Calculated properties

The (311) surface of L12 TiPd3 [Pm-3m] (4.7 Å film) was studied in DFT-PBEsol, where its work function equals 4.52 eV.
The (010) surface of HfZr3Nb [P-1] (14.0 Å film) was studied in r²SCAN+SOC, where its work function equals 3.75 eV.
a (001)-oriented bct Sn surface [I4/mmm, tetragonal] (slab thickness = 16.9 Å) was studied in MGGAC, where its work function equals 4.39 eV. When Sn (β (white tin), I41/amd) is measured, the work function is 4.3 eV (photoelectric).
The (10-10) surface of BaAg2Al [R-3m] (7.9 Å film) was studied in HISS+SOC, where its work function equals 3.48 eV.
Within BEEF-vdW, a (11-20)-oriented ordered ZrSb$_{0.5}$P$_{0.5}$ surface [P6$_{3}$/mmc, hexagonal] (slab thickness = 5.7 Å) is found to have a work function of 4.30 eV.
a (10-10)-oriented Al1 Cu5 surface [P-62m, hexagonal] (slab thickness = 15.3 Å) was studied in r²SCAN+D4, where its work function equals 4.38 eV.
Within rev-vdW-DF2, the (101) surface of AuCu [I41/amd] (10.3 Å film) is found to have a work function of 5.04 eV.
a (110)-oriented Al1 Ta1 Ti1 W1 surface [F-43m, cubic] (slab thickness = 4.5 Å) was studied in r²SCAN+SOC, where its work function equals 4.28 eV.